First-principles data

1. Hf3VO8 in Pm: HSE06 total magnetic moment per atom 0.08 μ_B/atom
2. NbNi2Ag3Al2 in P3m1: PET-OMat-S (machine-learned potential) bulk elastic modulus 122 GPa
3. Mo4CoGaS8 in F-43m: MACE-MPA-0 (machine-learned potential) longitudinal sound speed in the polycrystalline material 6.211 km/s, transverse elastic wave velocity in the polycrystal 2.983 km/s, Debye temperature from elastic constants 387.5 K
4. NaLiMoO4 in I-4: PBEsol formation enthalpy -2.12 eV per atom